Calculated properties

compound & symmetry & system & functional & cell volume per atom [Å3/atom] \\
\hline
orthorhombic TiMg$_{2}$O$_{4}$ & Imma & at 12 gigapascals & MACE-MPA-0 (machine-learned potential) & 10.3 \\
tetragonal InPd$_{5}$Zr$_{4}$ & P4/mmm & +1% [110] uniaxial strain & r²SCAN & 18.5 \\